First-principles data

Crystal, Symmetry, System, Functional, Remark, Substitution energy [eV]
Ba3Hf2ZrO9, P-3m1, "S(O) (next to 1 Hf and 1 Zr), 1 in 18", SevenNet-l3i5 (machine-learned potential), -, 3.52
ZrSn2S3Se3, P3m1, "As(S) (site 3 of 3), 1 in 12", DFT-LDA, doubtful: it includes the strain energy of another functional's geometry, 1.76
TaMn2Ge, P4/mmm, "Pb substituting for Ta, 1 in 8", GGA-PBEsol, -, 3.29
InGa4NAs4, R3m, "Al substituting for Ga (site 1 of 4), 1 in 16", vdW-DF3-opt1, -, -0.37
NaVF4, P21/c, "Cl(F) (site 3 of 4), 1 in 32", GGA-PBEsol, -, 2.54
CrPd9Ag2, P4/mmm, "Fe substituting for Cr, 1 in 4", r²SCAN, not the ground state; doubtful: it includes the strain energy of another functional's geometry, -0.04
Pt3Si, C2/m, "In substituting for Si, 1 in 8", r²SCAN+rVV10, -, 1.06
rocksalt TiN, Fm-3m, "Rh(Ti), 1 in 16", GGA-PBEsol, -, 6.00
Sr3Fe2CoO9, P-3m1, "La(Sr) (site 1 of 2), 1 in 9", HSE, "doubtful: the cells may be in different spin or electronic states, so their differences needn't come from the stated change", -3.60
CaTeO4, P2/c, "Sb(Ca), 1 in 8", optB88-vdW, doubtful: it includes the strain energy of another functional's geometry, 5.30
TaAu4, I4/mmm, "Ti(Ta), 1 in 5", MACE-MPA-0 (machine-learned potential), -, -0.66
stannite Ag2CdSnSe4, -, "Cl(Se), 1 in 20", PET-OMat-S+D3(BJ) (machine-learned potential), -, -0.52